First-principles data

r²SCAN run on CoGaAl in Pnma finished: ε_2 at 0.5 eV excluding the intraband (Drude) term = 39, ε_2 at 0.75 eV excluding the intraband (Drude) term = 28, ε_2 at 1 eV excluding the intraband (Drude) term = 27, ε_2 at 1.25 eV excluding the intraband (Drude) term = 25, ε_2 at 1.5 eV excluding the intraband (Drude) term = 19, ε_2 at 2 eV excluding the intraband (Drude) term = 12
r²SCAN run on CaCu2In5 in Immm finished: 44 component of the elastic stiffness tensor in Voigt notation = 31.4 GPa, 55 component of the elastic stiffness tensor in Voigt notation = 22.4 GPa, 66 component of the elastic stiffness tensor in Voigt notation = 31.2 GPa